Computed values

α-cristobalite SiO2(101) with a single-silanol density of 4.9 nm⁻², reaction O-WF5* + AcOH → O-WF4(OAc)* + HF (co-reactant's ligand exchange; following O-H* + WF6 → O-WF5* + HF; the grafted W is bonded to one O of the surface), 1.63 nm² supercell / HSE06-D3(BJ)//r2SCAN+rVV10 with a ωB97M-V cluster correction (remark: not checked against measurements) / binding energy of the reactant to the surface (negative if bound): -0.95 eV / energy of reaction ΔE_r (reactants and products both separated): 0.19 eV / energy change on going from infinitely separated reactants to surface-bound products, before any desorb: -0.28 eV / E_des of the gas-phase product: 0.47 eV
reaction Zn(Me-amd)(C2H5)* → Zn(C2H5)* + Me-amd* on Co(0001), Me-amd: N,N'-dimethylacetamidinate / rev-vdW-DF2 (remark: this method missed its lab check; no saddle, as the path falls straight to the products; a reactant or product has no intact minimum) / maximum energy along the proposed reaction path, relative to the gas-phase reactant: -2.27 eV
otherwise clean GaN(10-10), reaction H2O(g) + C2H5* → OH* + C2H6(g) (exchange with a surface group; the molecule's H atom bonds to the surface group's C atom, and the rest of the molecule stays on the surface) at a surface Ga atom, a neighbouring N bears H, 1.32 nm² cell / HSE06-D3(BJ)//r2SCAN+rVV10 (remark: not checked against measurements) / E_rxn (separated products vs. separated reactants): -0.64 eV
amorphous oxide with a metal composition of In:Ga:Zn = 1:2:1, Ga atom (bonded to 5 O at 1.90 to 2.03 Å), melt-quench model no. 8, without defects / HSE06 on r2SCAN geometries (remark: such values missed their lab check; a learned potential made the glass) / quadrupole interaction constant C_Q of the ⁷¹Ga nucleus: 5.8 MHz
Si,Sn co-doped antipolar orthorhombic Pbca HfO2 with 6.25% Si and 6.25% Sn on the cation sites, fully relaxed Hf28Si2Sn2O64 supercell, one special quasi-random structure / GGA-PBEsol (remark: not checked against measurements) / min(a_pc, b_pc, c_pc): 4.971 Å / intermediate edge length of the pseudocubic cell: 5.046 Å / length of the longest pseudocubic cell edge: 5.183 Å
Si(001)-2×1 surface without adsorbates, band of the symmetric Si-H stretch of SiH2 bonded to Cl and Ge (one mode per cell) at the reacting site after the step SiH3Cl(g) → SiH2Cl* + H* (at neighbouring atoms of two dimers in one row (bare Si and bare Ge)), cell area 2.4 nm² / r2SCAN+rVV10 (remark: the product may have lower forms) / average length of the stretching bonds: 1.481 Å / axial component of the bond's Cartesian interatomic force constant: 17.1 eV/Å²
Ta in Im-3m, randomly distributed Ag_Ta substitutional defects, defect-to-lattice-site ratio 6.0:100, frozen ions, orientationally averaged / PBEsol + Kubo-Greenwood / residual (zero-temperature) resistivity: 28.0 uOhm cm / concentration-normalised residual resistivity of the defects: 4.7 μΩ cm per % of sites
a-InGaZnO4 functionalized with OH at 6.9 groups/nm², Si atom (in Cl2HOSi; bonded to O and 2 Cl, and to O of the surface) of the adsorbed product of the step O-SiCl3* + H2O → O-SiCl2(OH)* + HCl (earlier: SiCl4 binds at O-H and loses Cl as HCl), θ = 0.86 nm⁻² / r2SCAN on r2SCAN+rVV10 geometries (remark: one small patch, and a learned potential made the glass; the surface is metastable, as it has a lower form; the product may have lower forms) / initial-state Bader charge of Si (no core hole): 3.07 e / Bader charge on Si in the core-hole state, including the charge of the hole: 2.91 e / adsorbate Bader electron gain in the core-hole state (overstates charge transfer): 0.31